Computed values

[MS0] C12H8N2O4 (#2) (remark: doubtful): directionally averaged hole effective mass (harmonic mean) = 3.589 m_0
[vdW-DF2] Cs2TlBr3 (#71) (remark: doubtful): directionally averaged hole effective mass (harmonic mean) = 1.338 m_0
[r2SCAN+D3(BJ)] In2Se5 (#9), -3% uniaxial strain along [100]: directionally averaged hole effective mass (harmonic mean) = 1.128 m_0, E_strain = 4.222 meV atom⁻¹, uniaxial tensile stress (negative in compression) = -1.627 GPa
[LDA] C6H6Br2N2O (P-1) (remark: doubtful): directionally averaged hole effective mass (harmonic mean) = 4.430 m_0